At the PET-MAD-S 1.6 (machine-learned potential) level, C2SiTi3 MAX phase ((10-10)-plane biaxial strain: +3%) shows a strain energy per atom of 23.70 meV per atom and a mean in-plane stress (negative in compression) of 10.23 GPa. At the r²SCAN+rVV10 level, orthorhombic SnTe in Pnma, no. 62 (under +3.6% shear between [010] and [001]) shows a strain energy per atom of 4.369 meV per atom and a shear component of the stress tensor of 1.203 GPa. At the MACE-MPA-0 (machine-learned potential) level, B1 NY (uniaxially strained by -0.75% along [001]) shows a strain energy per atom of 0.725 meV per atom and an axial stress under uniaxial loading (tensile positive) of -2.107 GPa. At the GGA-PBEsol level, BaCaNH in P63mc (+2.4% uniaxial strain along [0001], other dimensions held) shows a strain energy per atom of 2.290 meV per atom and an axial stress under uniaxial loading (tensile positive) of 1.769 GPa. According to CHGNet 0.3.0 (machine-learned potential), orthorhombic Al3Ga2N5 in Imm2, no. 44 (under +2.25% shear between [001] and [100]) has a strain energy per atom of 1.772 meV per atom and a shear component of the stress tensor of 2.303 GPa. According to GGA-PBEsol, tetragonal Ga7N2P5 in I-4m2, no. 119 (uniaxially strained by +2.25% along [001]) has a strain energy per atom of 2.784 meV per atom and an axial stress under uniaxial loading (tensile positive) of 2.375 GPa. At the MACE-MPA-0 (machine-learned potential) level, trigonal Ag3Co6Ru in P3m1, no. 156 (uniaxially strained by +3.6% along [1-100]) shows a strain energy per atom of 10.61 meV per atom and an axial stress under uniaxial loading (tensile positive) of 6.768 GPa. According to GGA-PBEsol, cubic FeH6Mg2 in Fm-3m, no. 225 (under +2.25% shear between [110] and [001]) has a strain energy per atom of 0.717 meV per atom and a shear component of the stress tensor of 1.444 GPa. At the PET-MAD-S 1.6+D3(BJ) (machine-learned potential) level, rhombohedral GaIn3Se4 in R3m, no. 160 ((0001)-plane biaxial strain: +2%) shows a strain energy per atom of 5.841 meV per atom and a mean in-plane stress (negative in compression) of 1.641 GPa. At the PET-MAD-S 1.6 (machine-learned potential) level, orthorhombic Ag2SSe2Sn in Cmc2_1, no. 36 (under +2.25% shear between [010] and [100]) shows a strain energy per atom of 0.280 meV per atom and a shear component of the stress tensor of 0.150 GPa. According to r²SCAN, rhombohedral B2BaO6Sc in R-3, no. 148 (+2% uniaxial deformation along [1-100], cell otherwise fixed) has a strain energy per atom of 2.844 meV per atom and an axial stress under uniaxial loading (tensile positive) of 3.736 GPa. According to MACE-MPA-0 (machine-learned potential), cubic FeLuO6Sr2 in Fm-3m, no. 225 ((001)-plane biaxial strain: +2%) (remark: not the ground state) has a strain energy per atom of 7.532 meV per atom and a mean in-plane stress (negative in compression) of 4.404 GPa. According to rev-vdW-DF2, Bi2Sb2STe5 in P2/m (+1.5% biaxial strain in the (001) plane, other dimensions held) has a strain energy per atom of 3.828 meV per atom and a mean in-plane stress (negative in compression) of 1.238 GPa. According to PET-OMat-S (machine-learned potential), tetragonal Ca3Cl2Cu2O4 in I4/mmm, no. 139 ((100)-plane biaxial strain: +1%) has a strain energy per atom of 0.915 meV per atom and a mean in-plane stress (negative in compression) of 1.014 GPa. At the GGA-PBEsol level, monoclinic Bi4S7Sn in Cm, no. 8 (uniaxially strained by -4.5% along [100]) shows a strain energy per atom of 5.373 meV per atom and an axial stress under uniaxial loading (tensile positive) of -1.673 GPa. At the MACE-MPA-0 (machine-learned potential) level, monoclinic MoP2Sb2W in Cm, no. 8 ((001)-plane biaxial strain: +2.4%) shows a strain energy per atom of 12.96 meV per atom and a mean in-plane stress (negative in compression) of 4.765 GPa. According to SevenNet-l3i5 (machine-learned potential), trigonal B5GaP6 in P3m1, no. 156 ((10-10)-plane biaxial strain: +3%) has a strain energy per atom of 13.99 meV per atom and a mean in-plane stress (negative in compression) of 5.888 GPa. According to MACE-MPA-0 (machine-learned potential), tetragonal CaO6RuSr2 in I4/m, no. 87 ((001)-plane biaxial strain: -0.8%) has a strain energy per atom of 1.121 meV per atom and a mean in-plane stress (negative in compression) of -1.604 GPa. According to PET-OMat-S (machine-learned potential), orthorhombic SeTi in Pnma, no. 62 (uniaxially strained by +1.6% along [001]) has a strain energy per atom of 1.545 meV per atom and an axial stress under uniaxial loading (tensile positive) of 1.814 GPa. At the r²SCAN level, Ga3Al3As2Sb4 in P3m1 (-1.6% biaxial strain in the (10-10) plane) shows a strain energy per atom of 5.415 meV per atom and a mean in-plane stress (negative in compression) of -2.060 GPa. At the MS2 level, rock-salt ClTl in Fm-3m, no. 225 ((110)-plane biaxial strain: +2%) shows a strain energy per atom of 2.169 meV per atom and a mean in-plane stress (negative in compression) of 0.549 GPa. According to r²SCAN, monoclinic FeOSe in P2_1/c, no. 14 ((100)-plane biaxial strain: +1.2%) has a strain energy per atom of 3.809 meV per atom and a mean in-plane stress (negative in compression) of 4.293 GPa. At the r²SCAN level, tetragonal Pt3Sc4Zn in P4/mmm, no. 123 ((001)-plane biaxial strain: -1.6%) (remark: doubtful) shows a strain energy per atom of 6.631 meV per atom. According to PET-OMAD-S+D3(BJ) (machine-learned potential), ilmenite CdO3Sn (uniaxially strained by +2% along [11-20]) has a strain energy per atom of 2.634 meV per atom and an axial stress under uniaxial loading (tensile positive) of 3.361 GPa. At the MACE-MPA-0 (machine-learned potential) level, trigonal CdO2Zn in P3m1, no. 156 (uniaxially strained by -1% along [1-100]) shows a strain energy per atom of 0.359 meV per atom and an axial stress under uniaxial loading (tensile positive) of -0.791 GPa. At the PET-OMat-S (machine-learned potential) level, thortveitite-type Ge2In2O7 in C2/m, no. 12 (under +1.5% shear between [001] and [010]) shows a strain energy per atom of 0.587 meV per atom and a shear component of the stress tensor of 0.932 GPa. According to r²SCAN, monoclinic AlAu8Zn2 in C2/m, no. 12 ((100)-plane biaxial strain: -3%) (remark: doubtful) has a strain energy per atom of 9.567 meV per atom. At the r²SCAN level, trigonal C2Hf3S2Ti in P-3m1, no. 164 ((0001)-plane biaxial strain: +2.4%) (remark: doubtful) shows a strain energy per atom of 18.34 meV per atom. According to SevenNet-l3i5 (machine-learned potential), monoclinic Cd3Mg2O6Zn in P2/m, no. 10 (uniaxially strained by -1% along [010]) has a strain energy per atom of 0.560 meV per atom and an axial stress under uniaxial loading (tensile positive) of -1.479 GPa. At the optPBE-vdW level, rhombohedral As7In8N in R3, no. 146 (under +4.5% shear between [1-100] and [0001]) shows a strain energy per atom of 3.692 meV per atom and a shear component of the stress tensor of 1.015 GPa. At the rSCAN level, ScV2 in P6/mmm (+2% biaxial strain in the (0001) plane) (remark: doubtful) shows a strain energy per atom of 10.66 meV per atom. At the MACE-MPA-0 (machine-learned potential) level, γ-Ti3O5 in C2/c (+1.5% shear strain between [010] and [100]) shows a strain energy per atom of 0.420 meV per atom and a shear component of the stress tensor of 0.822 GPa.